First-principles data

Task: estimate the r2SCAN meta-GGA result for cubic Ba4Zn in No. 221.
Answer: on-site magnetic moment m_Zn 0.21 μB

Q: What does r²SCAN+rVV10 shifted to the HSE06 gap give for monoclinic La3ScS6 in No. 11?
A: The n(589 nm) at 42° from c is 2.74, the refractive index at 589 nm for light polarized at 25° to a is 2.76 and the refractive index at 589 nm for light polarized along b is 2.76.

Q: What does r2SCAN meta-GGA give for LaYAgZn in P4mm?
A: The real part of the relative permittivity at 633 nm is -4.5 and the Im(ε) at 633 nm is 15.

Q: What does r2SCAN meta-GGA give for tetragonal Sc5Cu4Ga in No. 123?
A: The intraband plasma frequency is 4.44 eV, the √⟨v_F²⟩ is 4.45 ×10⁵ m/s, the bulk resistivity × electron mean free path is 11.6 ×10⁻¹⁶ Ω m², the lowest free-carrier plasma energy is 3.65 eV, the Drude plasma energy (maximum over directions) is 4.79 eV and the product of bulk resistivity and mean free path (ρ_0λ) along the optimal axis is 10.1 ×10⁻¹⁶ Ω m².

Task: estimate the r2SCAN meta-GGA result for orthorhombic La3AuZn in No. 63.
Answer: net spin moment 0.00 μB/atom

Q: What does r²SCAN+rVV10 give for rhombohedral La8GeSe4S3 in No. 166?
A: The shear modulus is 41.0 GPa, the E-modulus is 104 GPa, the lateral contraction ratio ν is 0.27, the crystallographic density D_x is 6.04 g/cm^3, the inverse volume compressibility is 76.1 GPa and the universal anisotropy index (5G_V/G_R + K_V/K_R − 6) is 1.9.

Q: What does HSE06 hybrid DFT give for cubic Ba2PtTiO6 in No. 225?
A: The computed band-gap energy is 2.48 eV.

Q: What does r2SCAN meta-GGA give for orthorhombic Y4AlGe3 in No. 25?
A: The single-crystal elastic constant C44 is 54.1 GPa, the single-crystal elastic constant C55 is 40.6 GPa and the single-crystal elastic constant C66 is 89.2 GPa.

Task: estimate the r2SCAN meta-GGA result for orthorhombic Ti3CrRh2 in No. 65.
Answer: Ti–Cr nearest-neighbor distance 2.55 Å and Ti–Rh nearest-neighbor distance 2.65 Å

Task: estimate the r2SCAN meta-GGA result for orthorhombic Sc3Cu in No. 62.
Answer: lightness (L*) 78, color coordinate a* 0.00, CIELAB b* (+ yellow, − blue) 4 and CIELAB chroma C* 4

Task: estimate the r²SCAN+rVV10 result for monoclinic C14H10ClP in No. 4.
Answer: V_zz at the P nucleus -17.1 ×10²¹ V/m², (V_xx − V_yy)/V_zz at the P site 0.77, V_zz at the Cl nucleus 23.4 ×10²¹ V/m², (V_xx − V_yy)/V_zz at the Cl site 0.12, size of the Cl NMR quadrupolar coupling C_Q 46.2 MHz and frequency of the uppermost Cl NQR line 23.2 MHz

Task: estimate the r2SCAN meta-GGA result for tetragonal Li2Sn5 in No. 127.
Answer: R(450 nm) 88 %, R(550 nm) 88 %, R(633 nm) 87 % and R(650 nm) 87 %

Q: What does r2SCAN meta-GGA give for Y2Ir5Ga4 in Fmmm?
A: The N(E_F) with SOC is 0.55 per eV per atom.

Task: estimate the r2SCAN meta-GGA result for tetragonal NbRh4Zn3 in No. 123.
Answer: ⟨q_Bader⟩(Nb) 1.49 e, ⟨q_Bader⟩(Rh) -0.67 e and ⟨q_Bader⟩(Zn) 0.39 e

Task: estimate the r2SCAN meta-GGA result for Sr3Zn2 in P4/mbm.
Answer: real part of the relative permittivity at 633 nm -9.8 and Im(ε) at 633 nm 7.7

Q: What does r2SCAN meta-GGA give for Ba3Pt2Zn9 in Immm?
A: The imaginary part of the interband dielectric function at 0.5 eV is 75, the imaginary part of the interband dielectric function at 0.75 eV is 39, the imaginary part of the interband dielectric function at 1 eV is 27, the imaginary part of the interband dielectric function at 1.25 eV is 20, the imaginary part of the interband dielectric function at 1.5 eV is 15 and the imaginary part of the interband dielectric function at 2 eV is 12.

Task: estimate the r2SCAN meta-GGA result for trigonal TiVInC in No. 164.
Answer: V/N 14.1 A^3/atom

Q: What does r2SCAN meta-GGA give for monoclinic La2AuAl2 in No. 12?
A: The intraband plasma frequency is 2.39 eV, the √⟨v_F²⟩ is 2.72 ×10⁵ m/s, the bulk resistivity × electron mean free path is 25.8 ×10⁻¹⁶ Ω m², the lowest free-carrier plasma energy is 2.16 eV, the Drude plasma energy (maximum over directions) is 2.55 eV and the product of bulk resistivity and mean free path (ρ_0λ) along the optimal axis is 21.5 ×10⁻¹⁶ Ω m².

Q: What does HSE06 hybrid DFT give for orthorhombic Mn2O3F in No. 63?
A: The computed min. direct gap is 1.63 eV.

Q: What does r²SCAN+rVV10 give for monoclinic C4H6N8O8 in No. 4?
A: The number of 2p electrons per nitrogen atom in filled states is 2.4 and the occupied N 2p band centre relative to the VBM is -5.48 eV.

Task: estimate the r2SCAN meta-GGA result for tetragonal Ca2Rh5AlB2 in No. 127.
Answer: ⟨V_Bader⟩(Ca) 11.1 Å³, ⟨V_Bader⟩(Rh) 18.5 Å³, ⟨V_Bader⟩(Al) 7.8 Å³ and ⟨V_Bader⟩(B) 7.7 Å³

Q: What does r2SCAN meta-GGA give for tetragonal Sc5Si2Bi in No. 140?
A: The ⟨V_Bader⟩(Sc) is 14.1 Å³, the ⟨V_Bader⟩(Si) is 29.1 Å³ and the ⟨V_Bader⟩(Bi) is 41.2 Å³.

Q: What does r2SCAN meta-GGA give for orthorhombic Ag2MgTeS4 in No. 74?
A: The Mg–S nearest-neighbor distance is 2.62 Å, the Te–S nearest-neighbor distance is 2.67 Å and the Ag–S nearest-neighbor distance is 2.71 Å.

Task: estimate the r2SCAN meta-GGA result for triclinic Ba2Co2Ge2N in No. 2.
Answer: ⟨V_Bader⟩(Ba) 27.2 Å³, ⟨V_Bader⟩(Co) 15.3 Å³, ⟨V_Bader⟩(Ge) 25.7 Å³ and ⟨V_Bader⟩(N) 13.7 Å³